First-principles data

hydroxylated (101) surface of α-cristobalite SiO$_2$, 4.9 OH nm⁻², all single silanols, reaction O-Fe(C5H5)* + N2H4 → O-Fe(NHNH2)* + CpH (co-reactant's ligand exchange; following O-H* + FeCp2 → O-Fe(C5H5)* + CpH; the grafted Fe is bonded to one O and one OH of the surface), slab model with a 1.63 nm² lateral cell
functional: r²SCAN+rVV10
TS distance between the H and C atoms that become bonded: 1.26 angstrom
TS distance between the Fe and N atoms that become bonded: 1.97 angstrom
R(N-H) in the transition-state geometry, bond broken: 1.55 angstrom
length of the shortest of 5 scissile Fe–C bonds in the TS geometry: 2.18 angstrom
length of the longest of 5 scissile Fe–C bonds in the TS geometry: 2.81 angstrom
lower-bound estimate of the transition structure's imaginary frequency: 796 cm⁻¹

gaseous MgH(NMe2), name: (dimethylamido)hydridomagnesium
functional: binary-encounter-Bethe (BEB) theory on G0W0 levels//ωB97X-D3(BJ)
remark: this method missed its lab check
σ$_{max}$ (total electron-impact ionization): 12.4 Å²

hydroxylated monoclinic-phase HfO$_2$(001) at 7.6 bridging OH per nm², reaction O-H* + O-Ti(OiPr)3* → (O)2Ti(OiPr)2* + iPrOH (later ligand exchange; following O-H* + Ti(OiPr)4 → O-Ti(OiPr)3* + iPrOH; the grafted Ti is bonded to two O and one OH of the surface), simulation box cross-sectional area: 1.06 nm2
functional: transition-state theory on RPBE//r²SCAN+rVV10
remark: r2SCAN+rVV10 missed its lab check on barriers
log_10 of the elementary rate constant k in s⁻¹ for passage over the barrier at T = 100 °C: 1.6
log_10 of the elementary rate constant k in s⁻¹ for passage over the barrier at T = 200 °C: 4.0
log_10 of the elementary rate constant k in s⁻¹ for passage over the barrier at T = 300 °C: 5.6
log_10 of the elementary rate constant k in s⁻¹ for passage over the barrier at T = 400 °C: 6.7

corundum (Al$_2$O$_3$), F–Ga defect pair (FO–GaAl), charge 0, spin 1/2, about C1 symmetry, nucleus: O with 3 Al at 1.82 to 1.94 Å and 1 Ga at 2.21 Å, 2.21 Å from the atom with the most spin
functional: r²SCAN on HSE06 geometries
remark: this charge is never the stable one; in a test radical the isotropic part was over 25% off the all-electron value
isotropic hyperfine parameter a for ¹⁷O: -58.2 MHz
anisotropic ¹⁷O hyperfine coupling constant b (A∥ = a + 2b): -8.30 MHz